compound  case  functional  remark  F 1s BE (vs. E_vac of the adsorbate-free surface, one-point calibration to experiment) [eV]
bare α-Al2O3(0001)  F atom (bonded to C; one of 2 alike) of intact adsorbed CF2, coverage 0.73 per nm²  r2SCAN ΔSCF on r2SCAN+rVV10 geometries  its lab check passed, but had no case like this; at best metastable, as a reacted form is lower; less sure, as electrons probably drifted into a level that the hole pulls down  693.61